Within r2SCAN, hexagonal N6Ta4Ti (space group P6_322) is found to have a volume per atom of 11 Å3/atom. Ag8Zn3Si2 (space group I-43m) was studied in r2SCAN, where its volume per atom equals 16 Å3/atom.